DFT results

Formula; Space group; System; Theory; Result
Bi2O2Te (bismuth oxytelluride); I4/mmm; -0.8% equibiaxial strain in (110); r2SCAN meta-GGA; "strain energy E_s 1.273 meV per atom; direction-averaged in-plane stress σ_ip (positive for tension) -1.282 GPa"
AlP (aluminum phosphide); P4_2/mnm; +1% equibiaxial strain in (100); DFT (PBEsol); "strain energy E_s 1.461 meV per atom; direction-averaged in-plane stress σ_ip (positive for tension) 1.139 GPa"
CdMgSSe; R3m; biaxially strained by -2.25% in the (0001) plane, cell otherwise fixed; r2SCAN meta-GGA; "strain energy E_s 11.29 meV per atom; direction-averaged in-plane stress σ_ip (positive for tension) -3.095 GPa"
SnSb2Te4; R-3m; +2.4% biaxial strain in the (0001) plane; BEEF-vdW; "strain energy E_s 7.221 meV per atom; direction-averaged in-plane stress σ_ip (positive for tension) 1.349 GPa"
CaIrO3-type magnesium metagermanate; -; -1% equibiaxial strain in (010); vdW-DF-cx; "strain energy E_s 2.934 meV per atom; direction-averaged in-plane stress σ_ip (positive for tension) -4.662 GPa"
TaAl2C3; P-3m1; +1% equibiaxial strain in (10-10); MACE-MPA-0 (machine-learned potential); "strain energy E_s 2.327 meV per atom; direction-averaged in-plane stress σ_ip (positive for tension) 3.501 GPa"
Cu2MgGeTe4; I-42m; biaxially strained by +4.5% in the (001) plane, cell otherwise fixed; r2SCAN meta-GGA; "strain energy E_s 35.68 meV per atom; direction-averaged in-plane stress σ_ip (positive for tension) 4.039 GPa"
wurtzite beryllium oxide; P6_3mc; +1.8% shear, axes [0001] and [1-100]; Tersoff (force field); "strain energy E_s 1.227 meV per atom; σ_shear 2.962 GPa"
stannite-type copper zinc germanium sulfide; -; +2.4% uniaxial strain parallel to [001]; r2SCAN meta-GGA; "strain energy E_s 2.118 meV per atom; uniaxial stress (+ tensile, − compressive) 1.564 GPa"
chalcopyrite cadmium germanium phosphide; I-42d; +1% equibiaxial strain in (001); DFT-LDA; "strain energy E_s 1.283 meV per atom; direction-averaged in-plane stress σ_ip (positive for tension) 0.993 GPa"
ordered WSe1.25Te0.75; P3m1; +1% uniaxial strain parallel to [1-100]; r2SCAN+rVV10; "strain energy E_s 1.167 meV per atom; uniaxial stress (+ tensile, − compressive) 1.659 GPa"
Mg2Cd2HgTe5; Imm2; +1.6% biaxial strain in the (100) plane, other dimensions held; DFT (PBEsol); "strain energy E_s 4.601 meV per atom; direction-averaged in-plane stress σ_ip (positive for tension) 1.316 GPa"
SnSi2; I4_1/amd; +0.8% equibiaxial strain in (110); DFT (PBEsol); "strain energy E_s 1.013 meV per atom; direction-averaged in-plane stress σ_ip (positive for tension) 0.923 GPa"
M-type lutetium tantalate; -; uniaxial [001] strain of -1.5%, laterally clamped; DFT (PBEsol); "strain energy E_s 3.041 meV per atom; uniaxial stress (+ tensile, − compressive) -5.620 GPa"
Sn2ZrS5Se; P3m1; -1.6% equibiaxial strain in (0001); rVV10; "strain energy E_s 5.445 meV per atom; direction-averaged in-plane stress σ_ip (positive for tension) -2.331 GPa"
PbCdAg2S2Se2; Fmm2; +2.4% shear, axes [100] and [010]; HSE12+SOC; "strain energy E_s 0.370 meV per atom; σ_shear 0.182 GPa"
GaYN2; P-4m2; +1% uniaxial strain parallel to [100]; DFT (PBEsol); "strain energy E_s 0.548 meV per atom; uniaxial stress (+ tensile, − compressive) 1.325 GPa"
zinc-blende AlAs; F-43m; -1.5% uniaxial strain along [110]; LAK; "strain energy E_s 2.095 meV per atom; uniaxial stress (+ tensile, − compressive) -1.906 GPa"
PbSb2O6-type CaSb2O6; P-31m; -4.5% biaxial strain in the (0001) plane, other dimensions held; DFT (PBEsol); "strain energy E_s 67.67 meV per atom; direction-averaged in-plane stress σ_ip (positive for tension) -19.57 GPa"
ordered ZnSe0.8Te0.2; I-4m2; +1% equibiaxial strain in (100); DFT (PBEsol); "strain energy E_s 1.665 meV per atom; direction-averaged in-plane stress σ_ip (positive for tension) 1.133 GPa"
rock-salt barium telluride; -; +1.5% equibiaxial strain in (001); r2SCAN meta-GGA; "strain energy E_s 4.328 meV per atom; direction-averaged in-plane stress σ_ip (positive for tension) 1.086 GPa"
AuNb2C; R-3m; biaxially strained by +1.5% in the (10-10) plane, cell otherwise fixed; MACE-MPA-0 (machine-learned potential); "strain energy E_s 6.252 meV per atom; direction-averaged in-plane stress σ_ip (positive for tension) 4.201 GPa"
HfZr4S3Se7; P3m1; +1% uniaxial strain along [11-20]; CHGNet 0.3.0+D3(BJ) (machine-learned potential); "strain energy E_s 0.276 meV per atom; uniaxial stress (+ tensile, − compressive) 0.418 GPa"
CdAg2SiSSe3; Cm; +2% equibiaxial strain in (001); DFT (PBEsol); "strain energy E_s 2.978 meV per atom; direction-averaged in-plane stress σ_ip (positive for tension) 0.981 GPa"
Cd2HgZnTe4; P3m1; +4.5% shear strain between [0001] and [11-20]; r2SCAN meta-GGA; "strain energy E_s 2.705 meV per atom; σ_shear 0.572 GPa"
B3N2P; Imm2; +3.6% equibiaxial strain in (100); r2SCAN meta-GGA; "strain energy E_s 42.80 meV per atom; direction-averaged in-plane stress σ_ip (positive for tension) 23.44 GPa"
InGa2P3; P3m1; -0.8% biaxial strain in the (0001) plane; DFT-LDA; "strain energy E_s 1.557 meV per atom; direction-averaged in-plane stress σ_ip (positive for tension) -1.449 GPa"
CdGa2O4 (cadmium gallate); P-42m; biaxially strained by +2.4% in the (001) plane, cell otherwise fixed; r2SCAN meta-GGA; "strain energy E_s 10.95 meV per atom; direction-averaged in-plane stress σ_ip (positive for tension) 4.993 GPa"
PdCaF6; Fm-3m; biaxially strained by +3% in the (111) plane, cell otherwise fixed; PET-OMat-S (machine-learned potential); "strain energy E_s 11.03 meV per atom; direction-averaged in-plane stress σ_ip (positive for tension) 3.016 GPa"
L12 Rh3Ta; -; +1.2% uniaxial strain parallel to [001]; PET-OMAD-S (machine-learned potential); "strain energy E_s 1.803 meV per atom; uniaxial stress (+ tensile, − compressive) 3.457 GPa"
ordered GaP0.6Sb0.4; R3m; +1.6% uniaxial strain parallel to [11-20]; N12; "strain energy E_s 1.550 meV per atom; uniaxial stress (+ tensile, − compressive) 1.560 GPa"
ZnMgSeTe; R3m; +1.6% equibiaxial strain in (0001); SevenNet-l3i5 (machine-learned potential); "strain energy E_s 4.066 meV per atom; direction-averaged in-plane stress σ_ip (positive for tension) 1.397 GPa"